Simulation summary

With r2SCAN meta-GGA, we obtain for the (010) face of RhGeTe (Pbca) (slab thickness = 9.6 Å) a work function of 4.6 eV.